DFT results

According to rev-vdW-DF2//r2SCAN+rVV10, the etch step *RuOF2 + *F → RuOF3(g) (the Ru is an adatom, and takes F from the terrace) on Ru(0001) whose terrace holds 8.9 F atoms per nm² (surface area of 1.01 nm² per cell) (remark: not checked against measurements) has a reaction energy (to the adsorbed products, before desorption) of -0.22 eV.
According to PBEsol, Zn on Cu's site at the 1/2⟨110⟩ edge dislocation in copper (Fm-3m, #225) (dislocation with b = 1/2⟨110⟩ lying along ⟨112⟩ in the (111) slip plane, defect–image distance 8.7 Å along the line) has a distance from Zn to its nearest atom (at the core) of 2.46 Å, a Löwdin charge of Zn (at the core) of 0.78 e, a distance of its best site from the core's centre of 3.0 Å and an excess Voronoi volume of its best site in the clean core of 5.2 %.
At the PBEsol at r2SCAN's lattice level, a pair made of an interstitial nitrogen atom and an interstitial hydrogen atom in diamond cubic silicon (q = 0, point group C1) (remark: the structure may be metastable in r2SCAN) shows a bond length N-H (at the defect, 64-site cell, one k-point) of 1.033 Å.
At the r2SCAN level, 4H-SiC (space group P6₃mc) with 0.781% of the Si atoms replaced by Sb (3.8×10²⁰ cm⁻³) (periodic array of neutral dopants, site beside 4 C (hexagonal), at the undoped r2SCAN lattice, site symmetry 3m) (remark: not checked against measurements; another form is close in energy, and other methods may prefer it) shows a change from spin-orbit coupling in the Fermi level's depth in the band (undoped host with as many electrons in rigid bands) of 0.000 eV.